Computed values

Compound	System	Theory	Remark	Result
a free-standing (111) film of 5 cation layers cut from monoclinic (P21/c) HfO2	2×1 cell, bare	r²SCAN+rVV10	this method missed its lab check	relative change in interlayer spacing from the bulk value for cation layers 1 and 2 (layer 1 at the surface, mean of the two faces) -0.3 %; relative change in interlayer spacing from the bulk value for cation layers 2 and 3 (layer 1 at the surface, mean of the two faces) 0.2 %
a free-standing (111) film of 8 cation layers cut from cubic (Fm-3m) ZrO2	bare, held to its symmetry	r²SCAN+rVV10	this method missed its lab check; keeps its phase only while its symmetry is held	relative change in interlayer spacing from the bulk value for cation layers 1 and 2 (layer 1 at the surface, mean of the two faces) -1.7 %; relative change in interlayer spacing from the bulk value for cation layers 2 and 3 (layer 1 at the surface, mean of the two faces) 0.3 %; relative change in interlayer spacing from the bulk value for cation layers 3 and 4 (layer 1 at the surface, mean of the two faces) -0.1 %; relative change in interlayer spacing from the bulk value for cation layers 4 and 5 (layer 1 at the surface, mean of the two faces) 0.1 %
unsupported 8-cation-layer (101) slab cleaved from ferroelectric o-Hf0.5Zr0.5O2 (Pca21)	polarization along c, Hf and Zr on alternating planes, (1×2) surface cell of 74 Å² with 1 OH⁻ bound to the positive side and 1 H⁺ to the negative side	r²SCAN+rVV10	not checked against measurements	(d_1,2 − d_bulk)/d_bulk for cation planes numbered from the +P face -16.1 %; (d_2,3 − d_bulk)/d_bulk for cation planes numbered from the +P face 7.3 %; (d_3,4 − d_bulk)/d_bulk for cation planes numbered from the +P face -0.4 %; (d_4,5 − d_bulk)/d_bulk for cation planes numbered from the +P face 0.6 %; (d_5,6 − d_bulk)/d_bulk for cation planes numbered from the +P face -0.7 %; (d_6,7 − d_bulk)/d_bulk for cation planes numbered from the +P face 6.2 %
a free-standing (100) film of 6 cation layers cut from brookite (Pbca) TiO2	indexed on a 9.2 × 5.4 × 5.1 Å cell, with 1 × (O added as a peroxide) on each face per 28 Å² cell	r²SCAN+rVV10	not checked against measurements	relative change in interlayer spacing from the bulk value for cation layers 1 and 2 (layer 1 at the surface, mean of the two faces) -3.4 %; relative change in interlayer spacing from the bulk value for cation layers 2 and 3 (layer 1 at the surface, mean of the two faces) 0.2 %; relative change in interlayer spacing from the bulk value for cation layers 3 and 4 (layer 1 at the surface, mean of the two faces) -1.0 %